InGaZnO$_{4}$ (amorphous, low density, 5.24 g/cm³), H atom (neighbours Zn at 1.54 Å (which has 3 O), In at 2.31 Å (6 O); nearest O at 2.47 and 2.55 Å) at an O vacancy with one H 4.1 Å away (charge 0; as H on metal; the missing O was bonded to 2 In and 1 Zn; the metals nearest to the vacant site are In at 1.8 Å, In at 1.9 Å, Zn at 2.2 Å, Zn at 2.5 Å and In at 3.5 Å) by r²SCAN (remark: a learned potential made the glass; this form is never the stable one in HSE06) -> s-channel spin population in the atom's projector augmented-wave sphere 0.003 electrons